Computed values

r2SCAN + transition-state theory with a kT/h prefactor run on regular Si-O bond near the interface of HfO2/SiO2 on the Si(110) surface, 1.0 Å into the amorphous SiO2 from interface 1, the upper (110) face of Si against SiO2, total charge 0, reaction: among the atoms of Si-O + H2, a step that breaks H-H and forms O-H and Si-H (remark: one path at one site in one model; a more direct path may be much lower; may include a change elsewhere in the stack; the reactants have a lower arrangement; not checked against measurements) finished: lg(kf/s⁻¹), ZPE-corrected, at 125 °C = -5.2, lg(kf/s⁻¹), ZPE-corrected, at 400 °C = 2.4
RPBE + transition-state theory with a kT/h prefactor run on ordinary Al–O bond near the interface between the Al2O3 film and the As-terminated In0.5Ga0.5As(001) surface, 1.0 Å into the amorphous Al2O3 from interface 1, the upper As-terminated (001) face of In0.5Ga0.5As against Al2O3, total charge 0, reaction: Al-O + NH3 → Al-NH2 + H-O (remark: one path at one site in one model; the bonds that change differ from those named; an end point may not be fully relaxed; not checked against measurements) finished: lg(kf/s⁻¹), ZPE-corrected, at 125 °C = -20.5, lg(kf/s⁻¹), ZPE-corrected, at 400 °C = -6.6
r2SCAN+rVV10 + transition-state theory with a kT/h prefactor run on C dangling bond (three Si back bonds) near the interface of SiO2 with the polar faces of 4H-SiC, 0.8 Å into the 4H-SiC from interface 2, the C face, (000-1), of 4H-SiC against SiO2, total charge 0, reaction: C• + NH3 → C-NH2 + H (remark: one path at one site in one model; not checked against measurements) finished: lg(kf/s⁻¹), ZPE-corrected, at 125 °C = -7.4, lg(kf/s⁻¹), ZPE-corrected, at 400 °C = 1.1, log10 of the ZPE-corrected reverse rate constant in s⁻¹ at 125 °C = 3.1, log10 of the ZPE-corrected reverse rate constant in s⁻¹ at 400 °C = 7.4
HSE06 + transition-state theory with a kT/h prefactor run on SiO2/Si0.75Ge0.25(110) interface with the Si0.75Ge0.25 strained to Si, Si dangling bond (backed by three Si, a centre of the Pb family) near the interface, 0.7 Å into the Si0.75Ge0.25 from interface 2, total charge -1, reaction: Si-H + H in a bond of the channel → bare Si + H2 (remark: one path at one site in one model; the bonds that change differ from those named; a higher saddle may be missing; a lower spin state wasn't relaxed; this method missed its lab check) finished: lg(kf/s⁻¹), ZPE-corrected, at 125 °C = 0.8, lg(kf/s⁻¹), ZPE-corrected, at 400 °C = 6.0, log10 of the ZPE-corrected reverse rate constant in s⁻¹ at 125 °C = -1.2, log10 of the ZPE-corrected reverse rate constant in s⁻¹ at 400 °C = 4.8
r2SCAN + transition-state theory with a kT/h prefactor run on a regular Si-Si bond near the interface of SiO2 on Si(001) (model 2), 1.9 Å into the Si from interface 1, total charge 0, reaction: Si-Si + HCl → Si-Cl + H-Si (remark: one path at one site in one model; not checked against measurements) finished: lg(kf/s⁻¹), ZPE-corrected, at 125 °C = 3.8, lg(kf/s⁻¹), ZPE-corrected, at 400 °C = 7.7, log10 of the ZPE-corrected reverse rate constant in s⁻¹ at 125 °C = -3.2, log10 of the ZPE-corrected reverse rate constant in s⁻¹ at 400 °C = 3.6
r2SCAN + transition-state theory with a kT/h prefactor run on Si dangling bond with two Si and one O back bonds near the Si(001)/HfO2 interface, 0.6 Å into the Si from interface 2, the lower (001) face of Si against HfO2, total charge 0, reaction: Si-H + HF → Si-F + H2 (remark: one path at one site in one model; not checked against measurements) finished: lg(kf/s⁻¹), ZPE-corrected, at 125 °C = -0.3, lg(kf/s⁻¹), ZPE-corrected, at 400 °C = 5.4, log10 of the ZPE-corrected reverse rate constant in s⁻¹ at 125 °C = -17.2, log10 of the ZPE-corrected reverse rate constant in s⁻¹ at 400 °C = -4.7